{"formula": "Mn₄Co₃ intermetallic", "sg": "R3̄", "xc": "r2SCAN", "Mn 3d orbital occupancy per atom": 5.7, "band center ε_3d − EF of occupied Mn states [eV]": -2.36, "Co 3d orbital occupancy per atom": 7.9, "band center ε_3d − EF of occupied Co states [eV]": -1.79}
{"formula": "F₂Mg₅O₈Si₂", "sg": "P2₁/c", "xc": "r2SCAN", "valence-band hole effective mass at an angle of 2° to c [m_e]": 2.0, "b-axis hole effective mass [m_e]": 9.9, "hole effective mass at 2 degrees from the direction perpendicular to the bc plane [m_e]": 17}
{"formula": "hafnium tin carbide MAX phase", "xc": "r2SCAN", "reflectance at 450 nm [%]": 49, "reflectance at 550 nm [%]": 46, "reflectance at 633 nm [%]": 47, "reflectance at 650 nm [%]": 47}
{"formula": "Ba5Sb8S17", "sg": "C2/c", "xc": "r2SCAN+rVV10 shifted to the HSE06 gap", "computed absorption edge offset above Eg [eV]": 0.14, "direct absorption edge (α = 10 μm⁻¹) [eV]": 2.78, "direct absorption coefficient at 589 nm [per μm]": 0.00, "limiting efficiency of a 0.5-micrometre-thick solar cell based on the direct absorption spectrum [%]": 12.3}
{"formula": "NdCuGa₃ intermetallic", "sg": "I4mm", "xc": "r2SCAN", "average Bader volume of Nd [Å³]": 20.4, "average Bader volume of Cu [Å³]": 16.3, "average Bader volume of Ga [Å³]": 18.3}
{"formula": "O₆SbSr₂Y", "sg": "Fm3̄m", "xc": "r2SCAN", "average Bader volume of Sr [Å³]": 17.7, "average Bader volume of Y [Å³]": 11.4, "average Bader volume of Sb [Å³]": 8.4, "average Bader volume of O [Å³]": 14.7}
{"formula": "LuZn3", "sg": "Pnma", "xc": "r2SCAN", "reflectance at 450 nm [%]": 57, "reflectance at 550 nm [%]": 56, "reflectance at 633 nm [%]": 60, "reflectance at 650 nm [%]": 61}
{"formula": "CoFeBr6", "sg": "C2/m", "xc": "r2SCAN+U+rVV10", "electron density-of-states effective mass [m_e]": 5.2, "NC (300 K) [cm⁻³]": 2.9e+20, "energy separation to the next conduction band of the same spin [eV]": 0.00, "mh* [m_e]": 3.0, "density of states effective mass of holes [m_e]": 3.7, "effective density of states for holes at T = 300 K [cm⁻³]": 1.8e+20}
{"formula": "barium copper silver antimonide BaCuAgSb₂", "sg": "I4̄m2", "xc": "r2SCAN+rVV10", "Ba 5p orbital occupancy per atom": 6.0, "band center ε_5p − EF of occupied Ba states [eV]": -14.22, "Cu 3d orbital occupancy per atom": 9.8, "band center ε_3d − EF of occupied Cu states [eV]": -3.12, "Ag 4d orbital occupancy per atom": 9.8, "band center ε_4d − EF of occupied Ag states [eV]": -5.62}
{"formula": "C₂H₈N₁₀", "sg": "P2₁/c", "xc": "r2SCAN+rVV10", "energy spacing of the two uppermost valence bands [eV]": 0.00}
{"formula": "RbUO3Br", "sg": "P21/m", "xc": "r2SCAN", "EFG tensor eigenvalue Vzz for Rb [×10²¹ V/m²]": 3.30, "quadrupole asymmetry parameter for rubidium": 0.34, "magnitude of e²qQ/h at the Rb site [MHz]": 10.6, "position of the highest-frequency peak in the rubidium NQR spectrum [MHz]": 5.43, "EFG tensor eigenvalue Vzz for U [×10²¹ V/m²]": 59.8, "quadrupole asymmetry parameter for uranium": 0.84}
{"formula": "MgIn₆Sn₂ intermetallic", "sg": "P3̄m1", "xc": "r2SCAN", "reflectance at 450 nm [%]": 88, "reflectance at 550 nm [%]": 87, "reflectance at 633 nm [%]": 87, "reflectance at 650 nm [%]": 87}